PBE+D4 gives the (112̄0) face of AgAlTe₂ (space group R3̄m, No. 166) (thickness t = 8.2 Å) (remark: doubtful: it includes the strain energy of another functional's geometry) a surface energy per unit area of 0.61 J m-2.
When SrF2 (Fm-3m) is measured, the ionisation energy is 10.96 eV (printed as work function, Fermi energy plus half the gap). PBE gives the (111) surface of cubic SrF2 (space group Fm-3m) (13.3 Å film) an ionisation energy of 7.70 eV.
Experiment gives NbO4Y (β-fergusonite, C2/c) a density of 5.57 g/cm³ (calculated from cell). r2SCAN predicts that NbO₄Y (space group Imm2, No. 44) has a unit-cell edge length a of 4.012 Å, a unit-cell edge length b of 6.574 Å, a unit cell dimension c of 9.975 Å, a mass density of 3.103 g/cm^3, an avg. NN distance r_NN of 1.941 Å and a minimum distance between any two atoms of 1.826 Å.
PBE gives zinc-blende BeSe (space group F-43m) an atomic volume of 17.4 Å^3/atom.